chalcopyrite CuBSe2, Hf substituting for Cu, 1/8 substitution by r2SCAN → substitution energy 2.7 eV
AlCl3 (aluminium trichloride), Sn substituting for Al in a sheet, 1/8 substitution by mBEEF (remark: doubtful: it includes the strain energy of another functional's geometry) → substitution energy 3.4 eV
TaFe2Al (P4/mmm, No. 123), Sn substituting for Al, 1/8 substitution by HSE06 (remark: doubtful: it includes the strain energy of another functional's geometry) → substitution energy 2.6 eV
Ti2NbSi2 (P4/mbm, No. 127), Mn substituting for Ti, 1/12 substitution by SevenNet-0 (machine-learned potential) → substitution energy 1.3 eV
Y2BiO2 (I4/mmm), Ta substituting for Bi, 1 in 5 by r²SCAN+SOC → substitution energy 4.6 eV
Cd3PCl3 (Pm, No. 6), S substituting for P, 1/4 substitution by r2SCAN → substitution energy 0.0 eV
HgSnBi2 (Fm-3m, No. 225), Al substituting for Sn, 1/8 substitution by r2SCAN (remark: doubtful) → substitution energy -0.4 eV
Rb2TiCl4Br2 (I4/mmm, No. 139), S substituting for Cl, 1/16 substitution by HSE06 → substitution energy 2.6 eV
ordered Zr0.5Ti0.5PtSi (P-4m2, No. 115), Ge substituting for Si (site 2 of 2), 1/8 substitution by BEEF-vdW → substitution energy 0.1 eV
Pb4Sn2Se5Te (P3m1), In substituting for Pb (site 1 of 4), 1 in 12 by HSE06 (remark: doubtful: it includes the strain energy of another functional's geometry) → substitution energy 0.6 eV
Ti2NbZn (P4/mmm, No. 123), vanadium substituting for Nb, 1/8 substitution by r²SCAN+SOC (remark: doubtful: it includes the strain energy of another functional's geometry) → substitution energy 0.3 eV
ordered Si0.5Ge0.25Sn0.25 (Pmm2, No. 25), As substituting for Sn (next to 2 Ge and 2 Sn), 1/8 substitution by LDA → substitution energy 0.0 eV
CaAlB3O7 (Cmme, No. 67), Zn substituting for Al, 1/4 substitution by r2SCAN → substitution energy 6.1 eV
MgNi4Ga3 (R-3m, No. 166), Si substituting for Ga (8-fold site), 1/12 substitution by SevenNet-l3i5 (machine-learned potential) → substitution energy -0.3 eV
Sc5ZrRu6 (C2/m, No. 12), Y substituting for Sc (site 3 of 3), 1/10 substitution by r²SCAN+SOC (remark: doubtful: it includes the strain energy of another functional's geometry) → substitution energy 0.7 eV
ordered Hf0.75Zr0.25Se1.25Te0.75 (P1, No. 1), Ti substituting for Hf (next to 4 Se and 2 Te), 1/6 substitution by r²SCAN+D3(BJ) → substitution energy 0.8 eV